Q: What does MVS give for Ni5Cu3 (R-3m)?
A: The computed band gap is 0.00 eV.

Q: What does HSEsol give for Co4Y3As4 (Immm, no. 71)?
A: The density of states within about 0.4 eV of the Fermi level is 0.305 states/eV per atom.